r2SCAN+rVV10//rev-vdW-DF2 gives the reaction Al(N(CH3)2)Br* → Al(N(CH3)2)* + Br* on Al-terminated Al3Ti(110) (remark: this method puts whole depositions too far uphill) a reaction energy (each species adsorbed separately) of 0.93 eV. optB88-vdW//rev-vdW-DF2 gives the formation of Si(CH₃)(OC(CH₃)(CHC(CH₃)(O)))* and CH₃* from Si(CH₃)₂(OC(CH₃)(CHC(CH₃)(O)))* on the Ir(111) slab (remark: not checked against measurements) a reaction energy (each species adsorbed separately) of -0.30 eV. r2SCAN+rVV10 gives the reaction OH* + PhPO3H2 → C6H6O3P* + H2O (PhPO3H2 = phenylphosphonic acid) on amorphous Al₂O₃ with 7.2×10¹⁴ OH/cm² (in-plane cell area 1.11 nm²) (remark: not checked against measurements; one patch of a glass that a learned potential made; the slab has a lower form) a reaction energy (from the separated reactants to the adsorbed products) of -2.46 eV, a reaction energy (from the separated reactants to the separated products) of -1.33 eV and a desorption energy of the gaseous product of 1.13 eV. optB88-vdW//rev-vdW-DF2 gives the reaction RuO(PhEt)* → RuO* + PhEt* on Ru(10-15) (PhEt: ethylbenzene) (remark: this method puts whole depositions too far uphill) a reaction energy (each species adsorbed separately) of -0.28 eV. r2SCAN+rVV10//rev-vdW-DF2 gives the decomposition of surface-bound CH₂CHCHCH₂ to surface-bound CH₂CHCHCH and hydrogen adatom on Mo(110) (remark: not checked against measurements) a reaction energy (each species adsorbed separately) of -0.48 eV. rev-vdW-DF2 gives the reaction Al(CH3)I2* → Al(CH3)I* + I* on Al/Sc-terminated Al3Sc(111) (remark: this method puts whole depositions too far uphill) a reaction energy (each species adsorbed separately) of -0.15 eV. RPBE//rev-vdW-DF2 gives the reaction Si2* → 2 Si* on Si-terminated PtSi(011) (axes b < a < c) (remark: not checked against measurements) a reaction energy (each species adsorbed separately) of 0.13 eV. r2SCAN+rVV10//rev-vdW-DF2 gives the reaction Ti(N(CH3)2)2* → Ti(N(CH3)2)* + N(CH3)2* on Al-terminated γ-TiAl(110) (remark: this method puts whole depositions too far uphill; the energy of spin polarization is rev-vdW-DF2's; the slab's lower magnetic state isn't used) a reaction energy (each species adsorbed separately) of 0.85 eV. RPBE//rev-vdW-DF2 predicts that the reaction Ru(C6H6)(chd)* → Ru(C6H6)* + chd* on Al-terminated RuAl(100) (chd: 1,3-cyclohexadiene) (remark: this method puts whole depositions too far uphill) has a reaction energy (each species adsorbed separately) of -2.19 eV. optB88-vdW//r2SCAN+rVV10 predicts that the reaction Ru(tmm)(CO)3 → C7H5O3Ru* + H* (by C-H scission, and then H2O leaves to the gas, taking the surface's OH with it; Ru(tmm)(CO)3 = tricarbonyl(trimethylenemethane)ruthenium) on OH-terminated wz-CoO(0001), 5.7 bridge-bonded OH per nm², a model for cobalt's native oxide (in-plane cell area 1.40 nm²) (remark: not checked against measurements; this method nearly closes the oxide's gap) has a reaction energy (from the separated reactants to the adsorbed products, with the surface annealed) of -0.30 eV, a reaction energy (from the separated reactants to the separated products, with the surface annealed) of 0.85 eV and a desorption energy of the gaseous product of 1.15 eV. RPBE//rev-vdW-DF2 gives the reaction W((CH3)3CN)2(N(CH3)2)2* + O* → W(CH3C(CH2)(CH3)N)((CH3)3CN)(N(CH3)2)2* + OH* on W(110) (remark: this method puts whole depositions too far uphill) a reaction energy (each species adsorbed separately) of 0.75 eV. rev-vdW-DF2//r2SCAN+rVV10 gives the reaction OH* + CF3COOH → O2CCF3* + H2O (surface group's replacement) on hydroxylated monoclinic ZrO₂(-111) surface with a bridging OH density of 4.5 nm⁻² (in-plane supercell area 1.33 nm²) (remark: not checked against measurements; the product isn't quite the equation's) a reaction energy (from the separated reactants to the separated products) of -0.84 eV, a reaction energy (from the separated reactants to the adsorbed products, before desorption) of -1.72 eV and a desorption energy of the gaseous product of 0.87 eV. r2SCAN+rVV10//rev-vdW-DF2 predicts that the reaction cyclo[CCCHCHCH]* → CCHCHCHC* on Mo/Si-terminated tetragonal MoSi2(110) (remark: not checked against measurements) has a reaction energy (each species adsorbed separately) of 0.44 eV. PBE0-D3(BJ) on r2SCAN+rVV10 geometries predicts that the reaction Se-Se + HF → Se-F + H-Se of one molecule with one Se-Se bond in glassy GeSe₂ (at one 2.31 Å bond picked as typical, with the attacked Se bonded to 1 Se and 1 Ge, and the leaving Se to 1 Se and 1 Ge at an angle of 100° to the bond) (remark: the same calculation in r2SCAN+rVV10 missed its lab check on reaction energies; a learned potential made the glass; the attacked bond doesn't fully break) has a reaction energy (from the free gas and the empty glass, negative if favourable) of 1.99 eV. optB88-vdW//r2SCAN+rVV10 predicts that the reaction N-H* + Mo(NMe2)4 → N-Mo(NMe2)3* + HNMe2 (Mo(NMe2)4 = tetrakis(dimethylamido)molybdenum) on AlN(0001) surface terminated by NH₂ on three quarters of the top Al and by NH₃ on the remaining quarter (in-plane cell area 1.00 nm²) (remark: not checked against measurements; a structure isn't fully relaxed; its electronic state is in doubt; the polar slab has an unscreened field) has a reaction energy (from the separated reactants to the adsorbed products) of -0.82 eV and a desorption energy of the gaseous product of 0.51 eV. rev-vdW-DF2 predicts that the reaction Al(CH3CH(CH2)CH3)(N(CH3)2)* → Al(N(CH3)2)* + CH3CH(CH2)CH3* on Al-terminated Al3Ta(110) (remark: this method puts whole depositions too far uphill) has a reaction energy (each species adsorbed separately) of 0.83 eV.